| Crystal | Space group | Theory | Remark | Top optical phonon [cm⁻¹] |
|---|---|---|---|---|
| HoSCl | Pmmn | CHGNet 0.3.0+D3(BJ) (machine-learned potential) | without LO-TO splitting | 224 |
| tetragonal Re3FePdNi3 | P4mm, tetragonal | SevenNet-l3i5 (machine-learned potential) | without LO-TO splitting | 353 |
| 2H-CdI2 | P-3m1 | DFT (LDA) | without LO-TO splitting | 137 |
| trigonal Pt2Si3 | P-3m1, trigonal | DFT-PBEsol | without LO-TO splitting | 320 |
| cubic MgZrRhIn | F-43m, cubic | optB86b-vdW | without LO-TO splitting | 292 |
| CoAu3In4 | P-3m1 | DFT (LDA) | without LO-TO splitting | 243 |
| tetragonal Au4In3Sb | I4/mmm, tetragonal | PET-OMat-S (machine-learned potential) | without LO-TO splitting | 120 |
| hexagonal CaAg2 | P6/mmm, hexagonal | DFT-PBEsol | without LO-TO splitting | 163 |